Compound  Case  Functional  Remark  Change in atomic-sphere s occupancy Δn$_s$ (same atom, with the defect minus without)
amorphous In-Ga-Zn oxide (In:Ga:Zn = 2:1:1)  In atom (with a share of the trapped electrons; neighbours O at 2.11, 2.12, 2.13 and 2.18 Å; nearest metal Zn at 2.83 Å; 2.09 Å from the defect) at an O vacancy (charge 0; the missing O was bonded to 3 In and 1 Zn; nearest metals Zn at 1.5 Å, In at 2.1 Å, In at 2.1 Å, In at 2.6 Å and In at 3.5 Å)  DFT (r2SCAN)  a learned potential made the glass; it may ionize in a larger cell  0.08
amorphous In-Zn oxide (In:Zn = 1:5)  Zn atom (with a share of the trapped electrons; neighbours O at 1.95, 2.04 and 2.06 Å; nearest metal Zn at 2.46 Å; 1.81 Å from the defect) at an O vacancy (charge 0; the missing O was bonded to 4 Zn; nearest metals Zn at 1.7 Å, Zn at 1.7 Å, Zn at 1.8 Å, Zn at 2.4 Å and Zn at 3.2 Å)  DFT (r2SCAN)  a learned potential made the glass  0.05
amorphous In-Ga-Zn oxide (In:Ga:Zn = 2:3:1)  Ga atom (with a share of the trapped electrons; neighbours O at 1.89, 1.91 and 2.04 Å; nearest metal Zn at 2.62 Å; 1.51 Å from the defect) at an O vacancy (charge 0; the missing O was bonded to 2 Ga and 1 Zn; nearest metals Ga at 1.5 Å, Zn at 1.8 Å, In at 2.5 Å, Ga at 3.0 Å and Zn at 3.2 Å)  DFT (r2SCAN)  a learned potential made the glass  0.13
a-InGaZnO (In:Ga:Zn = 1:1:2)  In atom (with a share of the trapped electrons; neighbours O at 2.12, 2.16, 2.30 and 2.32 Å; nearest metal Ga at 2.66 Å; 1.63 Å from the defect) at an O vacancy holding one H (charge -1; as H on metal; the missing O was bonded to 1 In, 1 Ga and 2 Zn; nearest metals In at 1.6 Å, Ga at 1.6 Å, Zn at 2.5 Å, Ga at 2.9 Å and Zn at 2.9 Å)  DFT (r2SCAN)  a learned potential made the glass; metals trap two of the electrons, and in HSE06 such forms are almost never as stable as charge +1  0.13